DFT results

compound; symmetry; system; method; remark; result; experimental value
Ti₅NbC₃; P31m; -; DFT (PBEsol); without LO-TO splitting; maximum zone-center phonon frequency (no LO-TO splitting) 663 cm^-1; -
YHBrI; P63mc; -2% uniaxial strain along [0001]; DFT-LDA; -; "E(ε) − E(0) 1.133 meV atom⁻¹; uniaxial stress (tension positive) -0.752 GPa"; -
LiReO4; I-4; -; r2SCAN meta-GGA; -; formation enthalpy -1.92 eV atom⁻¹; LiReO4 (phase not stated): formation enthalpy = -253.4 kcal/mol (298 K)
Sc₄BiTe₄; C2/m; -; TPSS; -; electronic density of states near the Fermi level (within about 0.2 eV) 0.363 states/eV per atom; -
Fe₃GaPb₂; P6/mmm; -; DFT-LDA; -; "electronic density of states near the Fermi level (within about 0.4 eV) 0.709 states/eV per atom; maximum local spin moment 1.994 μ_B"; -
YSc₂InN; P4/mmm; uniaxial strain ∥ [110]: -0.75%; DFT (PBEsol); without LO-TO splitting; maximum zone-center phonon frequency (no LO-TO splitting) 480 cm^-1; -
Ta₃NbV₄Al₄; Pmm2; -; r2SCAN+SOC; -; "electronic density of states near the Fermi level (within about 0.4 eV) 0.774 states/eV per atom; mixing energy relative to TaVAl and NbVAl in the Imma structure 1.225 meV atom⁻¹"; -
MgSe; P2₁/m; under 1.5 GPa pressure; DFT (PBEsol); -; volume 22.6 Å³/atom; -
P₂Te₂SeS; P1̄; -; rev-vdW-DF2; -; lowest Γ-point phonon frequency excluding acoustic modes (imaginary reported as negative) 47.02 cm^-1; -
Ti₃VC₂Sb₂; P3m1; -; r2SCAN+D3(BJ)+SOC; -; volume 14.3 Å³/atom; -
beta-GaSe; P6₃/mmc; -; DFT-LDA; -; lowest Γ-point phonon frequency excluding acoustic modes (imaginary reported as negative) 21.84 cm^-1; -
Mg₃Zn₄Se₇; R3m; -; r2SCAN meta-GGA; -; volume 24.2 Å³/atom; -
Pt3S; Cmcm; -; HSE06 hybrid DFT; without LO-TO splitting; maximum zone-center phonon frequency (no LO-TO splitting) 397 cm^-1; -
ZrFe₅; F4̄3m; -; MACE-MPA-0 (machine-learned potential); -; volume 13.5 Å³/atom; -
Ge₃Sb₂S₆; R3m; -; rVV10; -; "elastic modulus C33 37.62 GPa; elastic modulus C44 20.57 GPa; Hill-averaged Poisson ratio 0.290"; -
KYS2; P-3m1; -; HSE06 hybrid DFT; -; formation enthalpy -2.04 eV atom⁻¹; -
Ta₅Cu; Cmmm; -; DFT (PBEsol); -; Debye temperature from elastic constants 245.4 K; -
Si₅CGe₄; R3m; [0001] axis strained by -3%, remaining dimensions unchanged; DFT (PBEsol); without LO-TO splitting; maximum zone-center phonon frequency (no LO-TO splitting) 761 cm^-1; -
Rb4BeP2; R-3m; -; PET-MAD-S 1.6 (machine-learned potential); -; "lowest Γ-point phonon frequency excluding acoustic modes (imaginary reported as negative) 42.33 cm^-1; directionally averaged lattice thermal conductivity κL at 300 K 0.851 W/mK; κ_lat ⊥ c at 300 K 0.838 W/mK; lattice thermal conductivity in the c direction at 300 K 0.876 W/mK; directionally averaged lattice thermal conductivity at 300 K without isotope scattering 0.852 W/mK"; -
CdGaSbTe; R3m; -; r2SCAN meta-GGA; -; "lowest Γ-point phonon frequency excluding acoustic modes (imaginary reported as negative) 35.69 cm^-1; directionally averaged lattice thermal conductivity κL at 300 K 7.550 W/mK; κ_lat ⊥ c at 300 K 7.990 W/mK; lattice thermal conductivity in the c direction at 300 K 6.667 W/mK; directionally averaged lattice thermal conductivity at 300 K without isotope scattering 7.719 W/mK"; -
NbO-type WN; -; (001) biaxial strain, ε = -1%; DFT (PBEsol); -; "c-axis resistivity scaling figure of merit (ρ0λ) 10.71 10⁻¹⁶ Ω m²; E(ε) − E(0) 6.953 meV atom⁻¹; mean in-plane stress σ∥ (positive = tensile) -10.06 GPa"; -
W₄ZnGeC₂; P6̄m2; -; r2SCAN meta-GGA; -; computed bandgap energy 0.00 eV; -
Mg₆GaSn; Amm2; -; HISS; -; volume 21.9 Å³/atom; -
HfMoN₂; Pmma; -; PBEsol+DMFT; -; "maximum PM-phase persistent d-shell moment 0.076 μ_B; largest instantaneous d-shell magnetic moment 1.631 μ_B; quasiparticle mass enhancement 1/Z 1.105"; -